DFT results

| compound | space group | case | method | result |
|---|---|---|---|---|
| InAl5AsSb5 | P3m1 | -1.5% biaxial strain in the (11-20) plane | TM | energy relative to the unstrained cell 4.498 meV/atom; mean in-plane stress, positive in tension -1.675 GPa |
| tetragonal Y2ZnAlC | P4/mmm | - | DFT-PBEsol | elastic constant C33 200.9 GPa; elastic constant C44 67.31 GPa; Poisson's ratio (Hill average) 0.220; longitudinal speed of sound in a polycrystal 6.032 km/s; transverse speed of sound in a polycrystal 3.612 km/s; elastic Debye temperature 447.1 K |
| orthorhombic SnSi5C6 | Pmm2 | - | DFT (LDA) | bulk modulus 213 GPa |
| tetragonal Rh2PtSn | P4/mmm | - | r2SCAN+SOC | volume 15.5 Å³ per atom |
| tetragonal Ru4NiAu | P4/mmm | - | DFT-r2SCAN | density 13.22 g/cm³; mean distance to the nearest neighbour 2.597 Å; lattice constant a 2.713 Å; lattice constant c 11.26 Å; mean distance from the Ru site to its 12 nearest neighbours 2.675 Å |
| Cd3Zn2S5 | R3m | - | r2SCAN+D3(BJ)-ATM | calculated band gap 1.70 eV |
| CoIrGe2 | Pmn21 | +2% uniaxial strain along [010] | PET-MAD-S 1.6 (machine-learned potential) | energy relative to the unstrained cell 4.209 meV/atom; uniaxial stress, positive in tension 4.455 GPa |
| tetragonal BeCN2 | I-42d | - | r2SCAN0 | calculated smallest direct gap 6.892 eV |
| tetragonal La2PtSe | P4/mmm | - | WC | density of states within about 0.2 eV of the Fermi level 1.079 states/eV per atom; mean Fermi velocity 3.704 10⁵ m/s |
| monoclinic ordered Na0.4K0.6Br | C2/m | lattice parameters set to Na2Tl3Br5 values | evGW0@r2SCAN | calculated band gap 7.16 eV |
| rhombohedral ordered InSe0.75S0.25 | R3m | +1% (0001) biaxial strain | HSE06+D3(BJ) | calculated smallest direct gap 1.054 eV; energy relative to the unstrained cell 1.574 meV/atom; mean in-plane stress, positive in tension 0.901 GPa |
| rhombohedral InAl3NSb3 | R3m | - | DFT-PBEsol | lowest optical phonon at the zone centre (negative if imaginary) 34.35 cm⁻¹ |